Nb$_4$Mn$_6$AuGa (No. 164) | r²SCAN | G: 83 GPa | Young's modulus: 205 GPa
TiTaCr (No. 63) | r²SCAN | magnetization M: 0.00 μB/atom
Na15CaIn4O9F11 (Pm) | HSE06 | calculated bandgap: 1.74 eV
LiV$_2$Mo$_4$N$_8$ (No. 63), double counting: following, bands: r2scan, kelvin: 600 | r2SCAN+DMFT at 600 K, paramagnetic | energy gap from paramagnetic DMFT: 0.0 eV | maximum persistent local magnetic moment along one axis in the paramagnetic state (DMFT): 0.80 Bohr magnetons | largest DMFT instantaneous local moment m$_{inst}$ along the spin quantisation axis: 1.80 Bohr magnetons
Sr$_2$Cu$_2$O$_3$ (No. 43) | r²SCAN | mass density: 5.22 g/cm3 | cohesive energy per atom: 4.79 eV/atom
Cu$_8$Cr$_4$Ge$_7$O$_{24}$ (No. 10) | r2SCAN+U | mass density: 5.32 g/cm3 | decomposition energy (negative if stable): 79 meV/atom
(10-11)-oriented Y$_2$Mn$_3$Si surface (No. 166) | r²SCAN | WF: 2.98 eV
SrLaCrTcO$_6$ (No. 4) | r2SCAN+U with spin-orbit coupling | canting angle of the magnetic moments: 0.83 ° | weak ferromagnetic moment per magnetic atom: 0.041 Bohr magnetons
Ba$_2$CaY$_2$C$_3$ (No. 12) | r²SCAN | highest magnetic moment on any atom: 0.21 Bohr magnetons | saturation magnetisation μ_0M_s: 0.00 T | abs(P(E$_F$)): 0.00 % | FM stabilisation energy against the most favourable competing order: -4 meV per magnetic atom
CoSnF$_7$ (No. 2) | r2SCAN+U+rVV10 | highest magnetic moment on any atom: 3.10 Bohr magnetons | saturation magnetisation μ_0M_s: 0.00 T | FM stabilisation energy against the most favourable competing order: -10 meV per magnetic atom
ZnO (No. 217) | r²SCAN | calculated bandgap: 1.68 eV [expt.: ZnO (phase not stated): band gap 3.37 eV (intrinsic ZnO)]
ordered AlAs$_{0.8}$P$_{0.2}$ (No. 5) | r2SCAN+rVV10 | mass density: 3.48 g/cm3 | decomposition energy (negative if stable): 2 meV/atom | cohesive energy per atom: 4.08 eV/atom
Na$_2$Sr$_2$Nb$_6$W$_3$Te$_3$O$_{36}$ (No. 164) | r²SCAN | magnetization M: 0.00 μB/atom
LiTaNb$_2$N$_4$ (No. 58) | r²SCAN | magnetization M: 0.00 μB/atom
Ta$_4$WFe (No. 164) | r²SCAN | highest magnetic moment on any atom: 2.11 Bohr magnetons | saturation magnetisation μ_0M_s: 0.00 T | abs(P(E$_F$)): 0.00 % | FM stabilisation energy against the most favourable competing order: -32 meV per magnetic atom
(10-11)-oriented Ag$_4$TaSb$_3$O$_{12}$ surface (No. 160) | r²SCAN (remark: may be polar) | E$_{surf}$: 1.37 J/m²